- trigonal barium silicide, +1.5% biaxial strain parallel to (0001): r2SCAN density of electronic states g(E) within roughly 0.2 eV on either side of the Fermi level 0.308 states/eV per atom, Fermi-surface average of vF 5.613 10⁵ m/s, Drude plasma energy ħω_p averaged over directions 3.441 eV, basal-plane Drude plasma energy ħω_p 3.711 eV, intraband plasma frequency ωp (E ∥ c) 2.823 eV, directionally averaged resistivity–mean free path product 27.61 10⁻¹⁶ Ω m²
- BaMgAlSn₂ (I-4m2), +2.25% [001]/[100] shear strain: PBEsol density of electronic states g(E) within roughly 0.2 eV on either side of the Fermi level 0.398 states/eV per atom, strain energy Es 0.757 meV/atom, stress in shear 0.367 GPa
- scandium digermanide (Cmcm): HSEsol density of electronic states g(E) within roughly 0.2 eV on either side of the Fermi level 0.320 states/eV per atom
- Mn3HgSe2Te2 (P3m1): PBEsol+SOC (remark: not the ground state) density of electronic states g(E) within roughly 0.2 eV on either side of the Fermi level 0.290 states/eV per atom, largest on-site spin moment 4.360 Bohr magnetons, maximum absolute site-resolved orbital moment m_orb 0.026 Bohr magnetons